Calculated properties

When trigonal MnCoNi (space group P3m1) is calculated with MACE-MPA-0 (machine-learned potential), the second-order elastic constant C$_{11}$ is 276.0 GPa, the second-order elastic constant C$_{12}$ is 105.1 GPa, the second-order elastic constant C$_{13}$ is 42.59 GPa, the second-order elastic constant C$_{33}$ is 280.9 GPa and the second-order elastic constant C$_{44}$ is 47.20 GPa.
We ran PET-OMat-S (machine-learned potential) on rhombohedral CuBiSe$_{2}$ (space group R3m) and found that its second-order elastic constant C$_{11}$ is 39.33 GPa, its second-order elastic constant C$_{12}$ is 39.27 GPa, its second-order elastic constant C$_{13}$ is 33.80 GPa, its second-order elastic constant C$_{33}$ is 66.21 GPa and its second-order elastic constant C$_{44}$ is -19.82 GPa.
When cubic NiPtAgAl (space group F$\bar{4}$3m) is calculated with DFT-PBEsol (remark: doubtful: the cell is unstable against strain in DFT), the second-order elastic constant C$_{11}$ is 150.1 GPa, the second-order elastic constant C$_{12}$ is 200.8 GPa and the second-order elastic constant C$_{44}$ is 48.99 GPa.
We ran DFT-PBEsol on tetragonal In$_{2}$NSb (space group P$\bar{4}$m2) and found that its second-order elastic constant C$_{11}$ is 33.71 GPa, its second-order elastic constant C$_{12}$ is 102.4 GPa, its second-order elastic constant C$_{13}$ is 68.84 GPa, its second-order elastic constant C$_{33}$ is 70.53 GPa and its second-order elastic constant C$_{44}$ is 12.00 GPa.
We ran EAM (force field) on tetragonal Ni$_{3}$CuAl$_{4}$ (space group P4/mmm) and found that its second-order elastic constant C$_{11}$ is 142.8 GPa, its second-order elastic constant C$_{12}$ is 17.64 GPa, its second-order elastic constant C$_{13}$ is 76.10 GPa, its second-order elastic constant C$_{33}$ is 68.36 GPa and its second-order elastic constant C$_{44}$ is 62.09 GPa.
When hexagonal BeY$_{2}$As$_{2}$Te (space group P$\bar{6}$m2) is calculated with DFT-PBEsol (remark: doubtful: the cell is unstable against strain in DFT), the second-order elastic constant C$_{11}$ is 70.18 GPa, the second-order elastic constant C$_{12}$ is 36.06 GPa, the second-order elastic constant C$_{13}$ is 41.83 GPa, the second-order elastic constant C$_{33}$ is 110.9 GPa and the second-order elastic constant C$_{44}$ is -12.03 GPa.
We ran PET-OMAD-S (machine-learned potential) on cubic LaBi (space group Fm$\bar{3}$m) and found that its second-order elastic constant C$_{11}$ is 110.6 GPa, its second-order elastic constant C$_{12}$ is 23.86 GPa and its second-order elastic constant C$_{44}$ is -3.62 GPa.
We ran DFT-PBE on PdPtS2 (space group P-3m1) (remark: doubtful: the cell is unstable against strain in DFT) and found that its second-order elastic constant C$_{11}$ is 140.2 GPa, its second-order elastic constant C$_{12}$ is 121.6 GPa, its second-order elastic constant C$_{13}$ is 96.56 GPa, its second-order elastic constant C$_{33}$ is 168.3 GPa and its second-order elastic constant C$_{44}$ is -16.83 GPa.
We ran SevenNet-0 (machine-learned potential) on LaScO3 (space group P3m1) (remark: doubtful: the cell is unstable against strain in DFT) and found that its second-order elastic constant C$_{11}$ is 148.1 GPa, its second-order elastic constant C$_{12}$ is 146.9 GPa, its second-order elastic constant C$_{13}$ is 52.20 GPa, its second-order elastic constant C$_{33}$ is 96.07 GPa and its second-order elastic constant C$_{44}$ is 42.15 GPa.
We ran PET-OMAD-S (machine-learned potential) on MgAg2Au (space group Fm-3m) and found that its second-order elastic constant C$_{11}$ is 94.08 GPa, its second-order elastic constant C$_{12}$ is 106.0 GPa and its second-order elastic constant C$_{44}$ is 61.28 GPa.
When cubic W$_{2}$Cu (space group Fm$\bar{3}$m) is calculated with PET-OMat-S (machine-learned potential), the second-order elastic constant C$_{11}$ is 230.5 GPa, the second-order elastic constant C$_{12}$ is 205.1 GPa and the second-order elastic constant C$_{44}$ is -69.27 GPa.
When BaFBr (space group F-43m) (at 4 GPa) is calculated with DFT (LDA), the second-order elastic constant C$_{11}$ is 72.68 GPa, the second-order elastic constant C$_{12}$ is 49.52 GPa and the second-order elastic constant C$_{44}$ is -41.86 GPa.
When trigonal Sc$_{2}$BN$_{3}$ (space group P$\bar{3}$m1) is calculated with MACE-MPA-0 (machine-learned potential) (remark: doubtful: the cell is unstable against strain in DFT), the second-order elastic constant C$_{11}$ is 257.5 GPa, the second-order elastic constant C$_{12}$ is 289.1 GPa, the second-order elastic constant C$_{13}$ is 109.8 GPa, the second-order elastic constant C$_{33}$ is 480.1 GPa and the second-order elastic constant C$_{44}$ is 85.05 GPa.
When tetragonal SbGa$_{4}$As$_{5}$ (space group I$\bar{4}$) is calculated with DFT-PBEsol (remark: doubtful: the cell is unstable against strain in DFT), the second-order elastic constant C$_{11}$ is 65.86 GPa, the second-order elastic constant C$_{12}$ is 58.29 GPa, the second-order elastic constant C$_{13}$ is 49.89 GPa, the second-order elastic constant C$_{33}$ is 86.02 GPa and the second-order elastic constant C$_{44}$ is -8.63 GPa.
When rhombohedral ScGaN$_{2}$ (space group R$\bar{3}$m) (cell parameters taken from ScInN$_{2}$) is calculated with DFT-PBE, the second-order elastic constant C$_{11}$ is 239.2 GPa, the second-order elastic constant C$_{12}$ is 57.54 GPa, the second-order elastic constant C$_{13}$ is 3.74 GPa, the second-order elastic constant C$_{33}$ is 278.0 GPa and the second-order elastic constant C$_{44}$ is 15.17 GPa.
We ran PBE+D3 on trigonal LaLuO$_{3}$ (space group P3m1) and found that its second-order elastic constant C$_{11}$ is 211.8 GPa, its second-order elastic constant C$_{12}$ is 145.1 GPa, its second-order elastic constant C$_{13}$ is 78.74 GPa, its second-order elastic constant C$_{33}$ is 115.3 GPa and its second-order elastic constant C$_{44}$ is 68.76 GPa.
When hexagonal ZnPbSi (space group P6$_{3}$/mmc) is calculated with DFT-PBEsol (remark: doubtful: the cell is unstable against strain in DFT), the second-order elastic constant C$_{11}$ is -6.82 GPa, the second-order elastic constant C$_{12}$ is 164.2 GPa, the second-order elastic constant C$_{13}$ is 33.33 GPa, the second-order elastic constant C$_{33}$ is 96.29 GPa and the second-order elastic constant C$_{44}$ is -13.19 GPa.
We ran MACE-MPA-0 (machine-learned potential) on tetragonal CsAlH$_{4}$ (space group I$\bar{4}$m2) and found that its second-order elastic constant C$_{11}$ is 11.20 GPa, its second-order elastic constant C$_{12}$ is 18.95 GPa, its second-order elastic constant C$_{13}$ is 8.75 GPa, its second-order elastic constant C$_{33}$ is 15.85 GPa and its second-order elastic constant C$_{44}$ is -0.34 GPa.